Calculated properties

DFT (r2SCAN) predicts that TbAsSe (Pnma, #62) (remark: metallic, and in good metals electrons carry most of the heat) has a K/G of 1.51, a speed of longitudinal sound waves of 4.44 km/s, a sound velocity v_T (shear mode) of 2.64 km/s, a mean acoustic wave velocity of 2.92 km/s, a Debye temperature θ_D of 308 K and a κ_L,min of 0.68 W/m-K.